formula & space group & system & method & remark & result \\
\hline
Si0.5Ge0.5(100)-(2×1) surface, each dimer atom capped by one Cl & - & etch step (*Si)2(*SiCl)GeCl + HCl(g) → (*Si)2GeCl2 + *SiHCl (HCl breaking the Ge-Si dimer bond), at a site where one Ge atom starts bonded to Cl at 2.16, Si at 2.40, Si at 2.41, Si at 2.46 Å, 1.22 nm² cell & ωB97M-V//r²SCAN+rVV10 & not checked against measurements; one random arrangement of the alloy & adsorption energy of the unreacted molecule (negative = exothermic) -0.16 eV; ΔE_rxn (separated reactants → product) 0.09 eV \\
alpha-Al2O3 & R-3c & Ga on Al's site, charge -1, spin 1/2, about C3 symmetry, nucleus: Ga with 6 O at 2.00 to 2.26 Å, part of the defect and with the most spin & PBEsol on HSE06 geometries & this charge is never the stable one & ⁶⁹Ga quadrupolar coupling constant C_Q 20.1 MHz; local spin population from Voronoi analysis 0.379 electrons \\
otherwise H-capped GaN(0001) (in-plane strain ε = −1.5%) & - & reaction NH2* + H* → NH3(g) (recombinative desorption) at two neighbouring top atoms (Ga-NH2 and Ga-H), H on three top atoms in four, 1.02 nm² cell & RPBE//r²SCAN+rVV10 & r2SCAN+rVV10 missed its lab check on barriers; the surface rearranged as it relaxed & activation energy 1.47 eV; reverse barrier height with respect to the products in their adsorbed state 0.47 eV; energetic span of the reaction path, desorption included (largest rise from any state to a later one) 2.11 eV \\
the aqueous equilibrium [Ge(OH)6]²⁻ + C2H2O4 ⇌ [Ge(C2O4)(OH)4]²⁻ + 2 H2O & - & ligand, in any protonation state: oxalate & ωB97M-V/SMD//B3LYP-D4 with no outer waters & not checked against measurements, and ωB97M-V/SMD's mean absolute error on binding constants is 8.1 log units & log K value for the reaction at 25 °C 26.2; Δ_rG⦵(25 °C) -149.4 kJ/mol \\